With BEEF-vdW, we obtain for LaGdCo6B4 in #191 a mean atomic volume of 11.3 Å³ per atom. With HSE, we obtain for C2Si3 in #8 a mean atomic volume of 11.7 Å³ per atom. With OFR2, we obtain for NaC2O2 in #12 a mean atomic volume of 12.6 Å³ per atom. Calculations on Sr3PdAs4 in #71 ((001)-plane biaxial strain: +2.4%) with MACE-MPA-0 (machine-learned potential) yield a mean atomic volume of 28.2 Å³ per atom. With r²SCAN, we obtain for Sr2Ca2Mg2AsP3 in #8 a mean atomic volume of 25.3 Å³ per atom. Calculations on GaAlB2Sb4 in Amm2 with LDA yield a mean atomic volume of 22.3 Å³ per atom. Calculations on Sn3NO4F3 in #146 with GGA-PBEsol (remark: doubtful: two programs disagree under PBEsol) yield a mean atomic volume of 17.3 Å³ per atom. Calculations on H3OCl in #160 with r²SCAN+rVV10 (remark: doubtful: it relaxed to a cell whose proportions differ from the given one's by over 8%) yield a mean atomic volume of 10.6 Å³ per atom.